Computed values

Formula & Space group & Functional & Result \\
\hline
YPt5Si2 & Immm & DFT (r2SCAN) & colour CIELAB (L*) 78; colour CIELAB (a*) 0.00; colour CIELAB (b*) 3; colour CIELAB (C*) 3 \\
Cr2NiRh9 & P4/mmm & DFT (r2SCAN) & states at the Fermi level 0.91 per eV per atom \\
Al2Pt2PdFeTi2 & P-4m2, no. 115 & DFT (r2SCAN) & magnetic moment 0.00 μB per atom \\
Li2NaBO3 & P2_1/c, no. 14 & r2SCAN with spin–orbit coupling & valence spin splitting 0.00 meV; valence spin splitting coefficient α 0.00 eV Å; conduction spin splitting 0.00 meV; conduction spin splitting coefficient α 0.00 eV Å \\
IrBaSb2 & Cmcm, no. 63 & r2SCAN+rVV10 & mean Bader basin volume (Ba) 26.6 Å³; mean Bader basin volume (Ir) 24.9 Å³; mean Bader basin volume (Sb) 28.3 Å³ \\
CoCr3B3 & Cmcm, no. 63 & DFT (r2SCAN) & log moment slope with log volume 6.84; hydrostatic bulk modulus 215 GPa \\
Ir2NbTi3 & Cmmm, no. 65 & DFT (r2SCAN) & resistivity times mean free path along worst axis 25.7 ×10⁻¹⁶ Ω m² \\
Ga4RhGd2Ge2 & I4/mmm, no. 139 & DFT (r2SCAN) & formation energy -0.70 eV per atom \\
ordered Rb0.75K0.25TlCl2 & R-3m, no. 166 & hybrid DFT (HSE06) & theoretical band gap 4.54 eV \\
Sc3YLa4Se8 & R-3m, no. 166 & DFT (r2SCAN) & permittivity at 633 nm (ε1) -2.3; permittivity at 633 nm (ε2) 2.8 \\
NiS6Br2 & P-1, no. 2 & r2SCAN+rVV10 shifted to the HSE06 gap & refractive index at 589 nm (at 9° from a) 2.27; refractive index at 589 nm (nearly perpendicular to the ac plane) 2.66; refractive index at 589 nm (along c) 2.96 \\
AuCu3-type UGe3 & - & DFT (r2SCAN) & mean Bader charge (U) 1.36 e; mean Bader charge (Ge) -0.45 e \\
Ga4MnMgSe8 & C2, no. 5 & r2SCAN+rVV10 & elastic constant (C44) 33.4 GPa; elastic constant (C55) 15.7 GPa; elastic constant (C66) 33.4 GPa; elastic constant (C15) -1.7 GPa; elastic constant (C25) 0.0 GPa; elastic constant (C35) 1.7 GPa \\
HfAg2Fr2Se4 & C222, no. 21 & r2SCAN+rVV10 & volume 31.9 Å³ per atom \\
CeKF4 & Pnma, no. 62 & r2SCAN+U & distance to the next valence band of its spin 0.00 eV \\
LaInGa2 & P4/mmm & DFT (r2SCAN) & states at the Fermi level per eV per atom of its element (La 5d) 0.55; states at the Fermi level per eV per atom of its element (La 4f) 0.12; states at the Fermi level per eV per atom of its element (In 5s) 0.071; states at the Fermi level per eV per atom of its element (In 5p) 0.28; states at the Fermi level per eV per atom of its element (Ga 4s) 0.084; states at the Fermi level per eV per atom of its element (Ga 4p) 0.32 \\
Pb2KCs2Cl7 & I4/mmm, no. 139 & r2SCAN with spin–orbit coupling & valence spin splitting 0.00 meV; valence spin splitting coefficient α 0.00 eV Å; conduction spin splitting 0.00 meV; conduction spin splitting coefficient α 0.00 eV Å \\
TiInK2Br6 & P-1, no. 2 & r2SCAN+U+rVV10 & theoretical least direct gap 1.63 eV \\
Pt2Mo-type Ni2Mo & - & DFT (r2SCAN) & bulk modulus 257 GPa \\
ZnNa2AsH & P2_1/m, no. 11 & DFT (r2SCAN) & field gradient Vzz (Zn) 4.25 ×10²¹ V/m²; field gradient's asymmetry (Zn) 0.29; quadrupole coupling size (Zn) 12.5 MHz; highest NQR line (Zn) 3.70 MHz; field gradient Vzz (As) -4.66 ×10²¹ V/m²; field gradient's asymmetry (As) 0.39 \\
ordered Mg0.75Hg0.25Te & P-43m, no. 215 & hybrid DFT (HSE06) & theoretical least direct gap 1.99 eV; theoretical band gap with spin-orbit coupling 1.70 eV; theoretical least direct gap with spin-orbit coupling 1.70 eV \\
CuZrHfMg & P4mm, no. 99 & DFT (r2SCAN) & resistivity times mean free path along worst axis 30.9 ×10⁻¹⁶ Ω m² \\
Rb6I3BrCl2 & C2/m, no. 12 & r2SCAN+rVV10 & formation energy -1.93 eV per atom \\
Zn2Mg2RbP3 & R-3m, no. 166 & DFT (r2SCAN) & mean Bader basin volume (Rb) 28.5 Å³; mean Bader basin volume (Mg) 6.5 Å³; mean Bader basin volume (Zn) 15.7 Å³; mean Bader basin volume (P) 35.4 Å³ \\
C14H10HgN6S2 & C2/c, no. 15 & r2SCAN+rVV10 & formation energy 0.13 eV per atom \\
Bi3SeS3 & P2_1/m, no. 11 & r2SCAN+rVV10 & states at the Fermi level per eV per atom of its element (Bi 6s) 0.007; states at the Fermi level per eV per atom of its element (Bi 6p) 0.43; states at the Fermi level per eV per atom of its element (Se 4p) 0.098; states at the Fermi level per eV per atom of its element (S 3p) 0.075 \\
ZnAuYLa & P4mm, no. 99 & DFT (r2SCAN) & mean Bader basin volume (La) 24.5 Å³; mean Bader basin volume (Y) 16.4 Å³; mean Bader basin volume (Au) 31.0 Å³; mean Bader basin volume (Zn) 26.7 Å³ \\
Tl3Lu & Pm-3m, no. 221 & DFT (r2SCAN) & bulk modulus 54 GPa \\
AlIn8La2 & P4/mmm, no. 123 & DFT (r2SCAN) & bulk modulus 53 GPa \\
Ni2Ge3O8 & C2/m & r2SCAN+U & largest spin moment within a sphere 1.68 μB \\
Cs3Ce2ScS6 & C2/m & r2SCAN+rVV10 & site moments (Ce) 0.99 μB \\
Bi6Ba6O17 & Immm, no. 71 & DFT (r2SCAN) & formation energy -1.96 eV per atom \\